bare Rh(111), surface Rh atom (bonded to 9 Rh, and to Cl of the adsorbate; level with the adsorbate-free surface's top heavy atom; one of 8 alike) beside reacted PCl3 (split into P (on Rh) and 3 × Cl (on Rh)), coverage 1.01 per nm² | r2SCAN ΔSCF on r2SCAN+rVV10 geometries (remark: its lab check passed, but had no case like this; other products may be lower) | binding energy of the Rh 3d5/2 photoemission line (zero at the Fermi level, calibrated using one measured line): 306.88 eV | Rh 3d5/2 core-level shift with respect to the substrate line: -0.34 eV | initial-state contribution to the Rh 3d5/2 core-level shift relative to the substrate peak: -0.40 eV | core-hole screening contribution to the Rh 3d5/2 BE shift relative to the substrate signal: 0.06 eV